Simulation summary

| Formula | Symmetry | Case | Functional | Remark | Result |
|---|---|---|---|---|---|
| the gas-phase dissociation PO2(OH)⁺ → PO(OH) + O⁺ | - | - | ωB97M-V//ωB97X-D3(BJ) | not checked against measurements | E<sub>diss</sub> at 0 K 6.70 eV |
| AgAuZn2 | Fm-3m | r2SCAN structure | LAK | - | product of bulk resistivity and electron mean free path, ρ₀λ, for constant mean free path 8.61 ×10⁻¹⁶ Ω m² |
| gas-phase dissociation BCl2(OtBu)⁺ → BCl(OtBu)⁺ + Cl | - | - | ωB97M-V//ωB97X-D3(BJ) | not checked against measurements | E<sub>diss</sub> at 0 K 0.98 eV |
| CrB-type ScSi | - | (011)-oriented single crystal, current direction [100], completely diffuse boundary scattering at the surfaces | r2SCAN + a Boltzmann size-effect model | not checked against measurements; its bulk resistivity comes from a calculation that missed its lab check | resistivity of a 5 nm wide square wire at 295 K 155 μΩ-cm; resistivity of a 10 nm wide square wire at 295 K 100 μΩ-cm; resistivity of a 20 nm wide square wire at 295 K 72.9 μΩ-cm |
| Bi_6 supported on single-layer h-BN | - | lowest-energy geometry found, no chemical reaction with the support | r2SCAN+rVV10 | this method missed its lab check; the program warned about an electronic state | detachment energy of one atom to an isolated adatom 2.33 eV |
| Σ11 (113)[1-10] symmetric tilt grain boundary in CsCl-type IrAl | - | - | r²SCAN | - | minimum Al-Al distance 2.85 Å; d<sub>min</sub>(Al-Ir) 2.43 Å; minimum Ir-Ir distance 2.60 Å |
| bare (0001) face of ruthenium | - | reaction Ru(EtCp)2 → C14H17Ru* + H* (by C-H scission; Ru(EtCp)2 = bis(ethylcyclopentadienyl)ruthenium) at a full inhibitor layer of iodoethane (bound by EtI → C2H4* + I* + ½ H2; 2.5 per nm²), A = 1.57 nm², P = 10 Pa | transition-state theory on rev-vdW-DF2//r2SCAN+rVV10 | not checked against measurements; the inhibitors move aside, over an unknown barrier; with estimated vibrations | activation energy for reaction out of the adsorbed state from the Arrhenius equation at 250 °C 1.02 eV; log10 of the forward rate constant from the adsorbed state (s⁻¹) at 250 °C 3.0; log k<sub>b</sub> (base 10, backward reaction, s⁻¹) at 250 °C 9.5; lg of the reactive collision probability at the surface at 250 °C -8.6 |
| zinc-blende InP | F-43m | Ru on In's site, charge +1 | r²SCAN | - | Ru off-site displacement Δr 0.01 Å |
| rutile cell of 16 TiO<sub>2</sub> formula units in which 1 Be and 2 Ta occupy Ti sites | - | lowest-energy config. found, stress = 0, SG Cm | r2SCAN+rVV10 | not checked against measurements; the rutile cell is partly reconstructed; the rutile cell can't hold a distortion that may lower it | greatest distance of any O atom from its ideal site 0.25 Å |
| amorphous-phase Ta<sub>30</sub>Si<sub>45</sub>N<sub>25</sub> | - | melt-quench model, fixed atomic positions | PBEsol + Kubo-Greenwood | the same calculation in r2SCAN missed its lab check on glasses; such Si-rich glasses come out far too low; a learned potential made the glass | residual resistivity ρ<sub>0</sub> 262 μΩ-cm |
| gas-phase dissociative electron attachment e⁻ + MoO2Me → Mo(O)Me + O⁻ | - | - | r2SCAN-D4//ωB97X-D3(BJ) | not checked against measurements | thermodynamic threshold (T = 0 K) 5.27 eV |
| the reaction Ta(CH3)2(NH3)Cl2* → Ta(CH3)(NH3)Cl2* + CH3* on N-terminated ε-TaN(10-11) | - | - | r2SCAN+rVV10//rev-vdW-DF2 | the same calculation in rev-vdW-DF2 missed its lab check | activation energy (E<sub>a</sub>) relative to the adsorbed reactant state 0.56 eV |
| adsorbate-free Ir (111) facet | - | surface Ir atom (bonded to 9 Ir, and to O of the adsorbate; 0.1 Å above the adsorbate-free surface's top heavy atom) beside reacted HCHO (split into CHO (on Ir) and H (on Ir)), 0.98 nm⁻² coverage | r2SCAN on r2SCAN+rVV10 geometries | other products may be lower | atoms-in-molecules (AIM) charge on Ir in the ground state 0.18 e; final-state Bader charge of Ir, including the core-hole charge 0.01 e |
| SiCl<sub>3</sub>N(CH<sub>3</sub>)<sub>2</sub>(ads) → N(CH<sub>3</sub>)<sub>2</sub>(ads) + SiCl<sub>3</sub>(ads) on C54-phase TiSi<sub>2</sub>(111) with Si termination | - | - | RPBE//rev-vdW-DF2 | not checked against measurements | reaction energy at infinite separation of the adsorbed species -0.13 eV |
| the gas-phase protolysis GeH4 + HCl → GeH3Cl + H2 | - | - | transition-state theory with Eckart tunneling on ωB97M-V//ωB97X-D3(BJ) | this method missed its lab check on rates | log10 k at 100 °C (high-pressure limit, k in cm³ molecule⁻¹ s⁻¹) -35.6; log10 k at 200 °C (high-pressure limit, k in cm³ molecule⁻¹ s⁻¹) -30.5; log10 k at 300 °C (high-pressure limit, k in cm³ molecule⁻¹ s⁻¹) -27.2; log10 k at 400 °C (high-pressure limit, k in cm³ molecule⁻¹ s⁻¹) -24.8 |
| gaseous InMePh | - | name: methyl(phenyl)indium | ωB97M-V//ωB97X-D3(BJ) | not checked against measurements | vertical ionisation energy (VIE) 6.86 eV; adiabatic IP 5.77 eV; VEA 1.07 eV; adiabatic electron affinity (EA_a) 1.55 eV; vertical electron detachment energy of the anion 1.85 eV |
| Si<sub>4</sub>O<sub>5</sub>N<sub>2</sub> in the amorphous state | - | one NH3 molecule, guest stationary in the most stable position of one cell, its centre 2.32 Å from the nearest atom of the empty glass, nearest guest–host pair N–Si at 2.01 Å | r2SCAN+rVV10 | a learned potential made the glass | highest harmonic frequency from the guest-only partial Hessian 3520 1/cm; ω<sub>harm</sub> of the guest (2nd highest mode, fixed host) 3510 1/cm; harmonic vibrational frequency of the guest's 3rd highest mode with the glass atoms frozen 3400 1/cm; 4th highest harmonic vibrational wavenumber of the guest in the rigid glass 1620 1/cm; 5th highest harmonic vibrational wavenumber of the guest in the rigid glass 1600 1/cm; 6th highest harmonic vibrational wavenumber of the guest in the rigid glass 1310 1/cm |
| amorphous In-Ga-Zn-O (In:Ga:Zn = 4:1:1) | - | Zn atom (neighbours O at 1.94, 1.94, 2.02 and 2.13 Å; H at 1.73 Å; nearest metal Zn at 2.66 Å; 1.73 Å from the defect) at interstitial H (charge 0; as H on metal; nearest metals Zn at 1.7 Å, In at 2.7 Å, In at 2.7 Å, In at 2.8 Å and In at 3.0 Å) | HSE06 on r2SCAN geometries | a learned potential made the glass; the isotropic part lacks core polarization; this form is never the stable one in HSE06 | zinc-67 isotropic hyperfine constant -79.8 MHz; zinc-67 principal hyperfine parameter A of smallest magnitude -65.4 MHz; ⁶⁷Zn hyperfine principal value (intermediate in magnitude) -78.2 MHz; largest-magnitude principal value of the ⁶⁷Zn hyperfine tensor -95.6 MHz |
| β-Si<sub>3</sub>N<sub>4</sub> | #176 | Zn interstitial defect | HSE06 | - | nearest-neighbour distance d<sub>NN</sub> of Zn (neighbour: N), charge +2 2.20 Å; nearest-neighbour distance d<sub>NN</sub> of Zn (neighbour: N), charge +1 2.42 Å; nearest-neighbour distance d<sub>NN</sub> of Zn (neighbour: N), charge 0 2.62 Å; nearest-neighbour distance d<sub>NN</sub> of Zn (neighbour: N), charge -2 2.58 Å |
| HfNi<sub>3</sub> | #166 | r2SCAN-optimized geometry | r2SCAN + Boltzmann transport with a constant mean free path | not checked against measurements | transverse orbital magnetoresistance Δρ/ρ at Bλ = 100 T nm (averaged over three axes) 1.1 %; transverse orbital magnetoresistance Δρ/ρ at Bλ = 1000 T nm (averaged over three axes) 40 %; orbital Δρ/ρ (B ∥ I, three-axis average, Bℓ = 100 T nm) 0.49 %; orbital Δρ/ρ (B ∥ I, three-axis average, Bℓ = 1000 T nm) 12 % |
| gas-phase reaction GaMe(NH2)2 → GaMe(NH2) + NH2 | - | - | PBE0-D3(BJ) | a structure keeps a stray imaginary mode | R(Ga-N_LG) in the reactant, LG = leaving group 1.812 Å; total Mayer-Wiberg bond order to the leaving ligand 0.98; relaxed force constant of the bond that breaks 342 N/m; q<sub>Bader</sub>(LG), reactant (LG = leaving group) -0.58 e; electronic dissociation energy with fragments kept at their geometries in the reactant 389 kJ/mol |
| the L12 Al3Sc(111) / CsCl-type IrAl(110) junction | - | listed from the bottom up, matched at 5:12 surface cells, strained by up to 1.8%, each crystal's close-packed rows turned from the last one's by 19° | PBEsol + Landauer transport | the same calculation in r2SCAN missed its lab check on sharp joins of pure metals; an idealized interface; a layer is distorted or partly rebuilt | specific resistance 4.75 fΩ m²; average reflected fraction of electrons incident from the lower Al<sub>3</sub>Sc crystal 74.4 %; average electron reflection probability on incidence from the upper IrAl 58.5 %; specific Landauer conductance (per unit area) 0.1400 ×10¹⁵ S/m² |
| gaseous TeOCl | - | name: chlorooxotellurium | ωB97X-D3(BJ) | - | interatomic distance d(Te-O) 1.789 Å; interatomic distance d(Te-Cl) 2.325 Å; angle between the Te–Cl and Te–O bonds 104 degrees |
| SiH2I2 adsorbed on hydroxylated monoclinic ZrO2(-111), with 4.5 bridging OH per nm² | - | coverage 0.75 per nm², intact | RPBE-D3//r2SCAN+rVV10 | not checked against measurements; at best metastable, as a reacted form is lower in r2SCAN+rVV10; a bond of the surface opens | electronic adsorption energy ΔE<sub>ads</sub>, exothermic negative -1.57 eV |
| amorphous In-Ga-Zn oxide (In:Ga:Zn = 1:1:2) | - | O atom (bonded to 2 In and 1 Ga; 2.46 Å from the defect) at interstitial H (charge -1; as H on metal; nearest metals Ga at 1.7 Å, In at 1.9 Å, Zn at 2.7 Å, In at 3.1 Å and Zn at 3.2 Å) | LAK on r2SCAN geometries | such values missed their lab check; a learned potential made the glass; usually not the lowest form at this charge | ¹⁷O quadrupolar coupling constant C_Q 5.28 MHz |
| reaction Ti(CH3)2Cp2(g) + 3 Al(CH3)3(g) + 13/2 H2(g) → Al3Ti(s) + 2 CpH(g) + 11 CH4(g) | - | - | r2SCAN+rVV10//rev-vdW-DF2 | this method missed its lab check, putting depositions too far uphill | reaction energy without zero-point or thermal corrections -7.52 eV; ΔG<sub>rxn</sub> (200 °C, each gas at 1 bar) -7.37 eV; ΔG<sub>rxn</sub> (300 °C, each gas at 1 bar) -7.55 eV; ΔG<sub>rxn</sub> (400 °C, each gas at 1 bar) -7.67 eV |
| β-ZrF<sub>4</sub>(100) surface | - | ligand transfer F* + Sn(acac)2 → acac* + SnF(acac), which hands acac to a top Zr atom (originally bonded to 6 F), 1.54 nm² supercell | r2SCAN+rVV10 | - | equilibrium length of the newly formed O-Zr bond in the optimized product structure 2.12 Å |
| the reaction BH2OC(CF3)(CHC(CF3)(O))* → hfac* + BH2* on Rh(211) | - | hfac: hexafluoroacetylacetonate | RPBE//rev-vdW-DF2 | not checked against measurements | reaction energy at infinite separation of the adsorbed species 0.05 eV |
| the gas-phase dissociative electron attachment e⁻ + SiF(NHMe) → Si(NHMe)⁻ + F | - | - | B2GP-PLYP-D3(BJ)//ωB97X-D3(BJ) | not checked against measurements; a ground state's spin is unsure | thermodynamic threshold (T = 0 K) 6.28 eV |
| Al-terminated θ-CuAl2(110) / 6 atomic planes of rock-salt TiN(001) / Al-terminated θ-CuAl2(110) junction | - | stack listed bottom to top, 5:12:5 surface unit cells, maximum strain 2.8%, twist between close-packed rows of successive crystals 16° then 16° | r²SCAN | an idealized interface; a lower structure may exist | vertical distance between the facing atomic planes of TiN and the CuAl<sub>2</sub> above it 2.19 Å; d<sub>min</sub>(N-Al) between the TiN and the top CuAl<sub>2</sub> 1.86 Å; d<sub>min</sub>(N-Cu) between the TiN and the top CuAl<sub>2</sub> 1.95 Å; d<sub>min</sub>(Ti-Al) between the TiN and the top CuAl<sub>2</sub> 2.73 Å; d<sub>min</sub>(Ti-Cu) between the TiN and the top CuAl<sub>2</sub> 2.67 Å |
| AlN | - | substitutional As impurity at the Al site, in the q = -2 charge state | r²SCAN | such values missed their lab check, which had only other elements | initial-state Al 2p core-level binding energy shift relative to the pristine crystal for an atom 3.3 Å from the defect center -0.96 eV; initial-state Al 2p core-level binding energy shift relative to the pristine crystal for an atom 3.5 Å from the defect center -1.30 eV; aluminum 2p initial-state core-level shift (CLS) in binding energy with respect to the pristine crystal, for the one atom with the lower value among 2 inequivalent types 3.6 Å from the center of the defect -1.38 eV; initial-state Al 2p core-level binding energy shift relative to the pristine crystal for an atom 3.6 Å from the defect center (higher value of 2 inequivalent site types at that distance) -1.29 eV; initial-state Al 2p core-level binding energy shift relative to the pristine crystal for an atom 4.6 Å from the defect center -0.68 eV |
| amorphous In-Ga-Zn-O (In:Ga:Zn = 1:3:2) | - | In atom (bonded to 5 O; 3.22 Å from the defect) at interstitial H (charge -1; as H on metal; nearest metals Zn at 1.7 Å, In at 1.8 Å, Ga at 2.8 Å, In at 3.2 Å and Zn at 3.2 Å) | r²SCAN | not checked against measurements; a learned potential made the glass; the structure isn't a minimum in HSE06; usually not the lowest form at this charge; without the cell's charged background, about 0.2 eV higher per unit of positive charge; with the core hole its sign may differ | initial-state contribution to the In 1s binding energy shift from the average over In atoms in the defect-free film 0.20 eV; initial-state In 1s core-level shift (CLS) from the same atom's binding energy in the pristine structure -0.20 eV |